First-principles data

C₆H₆ adsorbed on the Si-terminated (112) surface of tetragonal MoSi₂ was studied in optB88-vdW//rev-vdW-DF2 (remark: the same calculation in rev-vdW-DF2 missed its lab check on binding energies), where its Gibbs adsorption energy within the harmonic approximation at 200 °C and 10 Pa equals 0.41 eV, its Gibbs adsorption energy within the harmonic approximation at 300 °C and 10 Pa equals 0.67 eV and its Gibbs adsorption energy within the harmonic approximation at 400 °C and 10 Pa equals 0.94 eV. dmbd adsorbed on Ru(0001) (dmbd: 2,3-dimethylbutadiene) was studied in rev-vdW-DF2 (remark: this method missed its lab check on binding energies), where its Gibbs adsorption energy within the harmonic approximation at 200 °C and 10 Pa equals -1.22 eV, its Gibbs adsorption energy within the harmonic approximation at 300 °C and 10 Pa equals -0.92 eV and its Gibbs adsorption energy within the harmonic approximation at 400 °C and 10 Pa equals -0.63 eV. TiI₄(ads) on Si-terminated TiSi₂(111), C54 phase was studied in optB88-vdW//rev-vdW-DF2 (remark: the same calculation in rev-vdW-DF2 missed its lab check on binding energies; some starts fell apart, so it may be short-lived), where its Gibbs adsorption energy within the harmonic approximation at 200 °C and 10 Pa equals -0.07 eV, its Gibbs adsorption energy within the harmonic approximation at 300 °C and 10 Pa equals 0.20 eV and its Gibbs adsorption energy within the harmonic approximation at 400 °C and 10 Pa equals 0.47 eV. SiF₄* on NiSi(010) (Ni/Si termination, cell with b < a < c) was studied in optB88-vdW//rev-vdW-DF2 (remark: the same calculation in rev-vdW-DF2 missed its lab check on binding energies), where its Gibbs adsorption energy within the harmonic approximation at 200 °C and 10 Pa equals 0.80 eV, its Gibbs adsorption energy within the harmonic approximation at 300 °C and 10 Pa equals 1.01 eV and its Gibbs adsorption energy within the harmonic approximation at 400 °C and 10 Pa equals 1.21 eV.